Computed values

r2SCAN+rVV10 run on CsCdN3O6 (R3), neutral N interstitial, 33-atom cell finished: total magnetic moment per cell = 1 μB, highest spin magnetic moment among all atomic sites = 0.202 μB
DFT-LDA run on BeCd₃Se₄ (P-43m) finished: atomic volume = 23.9 Å3/atom
rVV10 run on CeNiB4 (I4/mmm), neutral Ce vacancy (21-fold site), 24-atom cell finished: density of states within about 0.4 eV of the Fermi energy = 1.104 states/eV per atom
r2SCAN meta-GGA run on VFe₄Al₃ (P4/mmm) (remark: doubtful: the average over energy may be far from the value at the Fermi level itself, and can even change the other way) finished: spin polarization around the Fermi energy = -60.77 %
PET-OMat-S (machine-learned potential) run on Ca₃ZnAl₃Sn₂ (P-62m) finished: elastic modulus C44 = 40.12 GPa, VRH Poisson's ratio = 0.239, speed of sound (longitudinal, polycrystalline) = 4.690 km/s, transverse elastic wave velocity in the polycrystal = 2.745 km/s, θD from elastic constants = 315.9 K
DFT (PBEsol) run on BaMg5Ga2 (Immm) (remark: without LO-TO splitting) finished: highest Γ-point phonon frequency = 281 cm⁻¹
SevenNet-l3i5 (machine-learned potential) run on orthorhombic LaTiO₃ (Pnma), selenium substituting for oxygen (4-fold site), 1 in 24 finished: substitution energy E_sub = 4.90 eV
DFT (PBEsol) run on SrIrZn₂ (R-3m) finished: heat of formation = -0.23 eV atom⁻¹
HSEsol run on Cs₂AgAuCl₂Br₄ (I4/mmm), (100) slab, 7.5 Å film finished: computed direct band gap = 2.417 eV
r2SCAN+rVV10 run on MnNi₆Zn (P4/mmm), neutral nickel-site vacancy (site 2 of 2), 32-atom cell, from the pure elements finished: ΔEf = 1.83 eV
HSE06 hybrid DFT run on Ca2Ga3Al, (010) film, about 9 Å thick (on the ordered crystal's own axes), with In for the outermost Al finished: workfunction = 3.86 eV
SevenNet-l3i5 (machine-learned potential) run on Mn₂CoPd₂Ni₃ (Pmm2), neutral manganese-site vacancy (next to 2 Co, 4 Ni and 6 Pd), 32-atom cell, from the pure elements finished: ΔEf = 0.75 eV
PBEsol+DMFT run on La₂Cu₂O₅ (C2/m) (remark: doubtful: the run may have ended in a false, metastable or unconverged electronic or spin state) finished: largest long-lived d-shell local moment in the paramagnetic state = 0.464 μB, quasiparticle mass renormalisation = 4.043
r2SCAN meta-GGA run on Ba₂Bi₂O₂Te₃ (C2/m) finished: hole conductivity effective mass (directional harmonic mean) = 0.338 m_e
DFT (PBEsol) run on NbRh (P4/mmm), manganese substituting for rhodium, 1 in 16 finished: density of states within about 0.4 eV of the Fermi energy = 0.890 states/eV per atom, spin polarization around the Fermi energy = -3.87 %, highest spin magnetic moment among all atomic sites = 2.504 μB
r2SCAN meta-GGA run on Co₂Pd₂Ni₃ (R3m) finished: net magnetization = 0.97 μB/atom
r2SCAN+D3(BJ) run on Mg₂SnZnO₄ (Pmm2), aluminum substituting for zinc, 1 in 4 finished: unit-cell edge length a = 4.169 Å, b = 6.932 Å, length of lattice vector c = 3.233 Å, mean dopant-site bond length (CN = 6) = 1.942 Å, relative change in volume per atom = -0.252 %
DFT-LDA run on CoCu3Sn6 (P21/c), (001) surface, 9.1 Å film finished: workfunction = 4.23 eV
HSE12 run on Ga₄NAs₂Sb (I-42m) finished: computed direct band gap = 1.296 eV
r2SCAN meta-GGA run on wurtzite-stannite MgCu₂SiS₄, selenium substituting for sulfur (site 2 of 3), 1 in 16 finished: unit-cell edge length a = 7.570 Å, b = 6.418 Å, length of lattice vector c = 6.199 Å, mean dopant-site bond length (CN = 4) = 2.409 Å, relative change in volume per atom = 1.011 %
r2SCAN+D3(BJ) run on AgInP₂Se₆ (P-31c), magnesium substituting for silver, 1 in 4 finished: unit-cell edge length a = 6.505 Å, length of lattice vector c = 13.39 Å, mean dopant-site bond length (CN = 6) = 2.726 Å, relative change in volume per atom = 0.492 %
rev-vdW-DF2 run on BaHf₃N₄ (P6₃/mmc), bismuth substituting for hafnium (site 2 of 2), 1 in 18 (remark: doubtful: it includes the strain energy of another functional's geometry) finished: substitution energy E_sub = 6.30 eV
DFT-LDA run on ordered In₀.₆Ga₀.₄P₀.₈Sb₀.₂ (R3m), (11-20) slab, 8.2 Å film (remark: doubtful: it includes the strain energy of another functional's geometry) finished: surface energy = 0.59 J/m²
DFT-LDA run on Sc₂BiSbTe₆ (Cm) (remark: doubtful: it includes the strain energy of another functional's geometry) finished: heat of formation = -0.68 eV atom⁻¹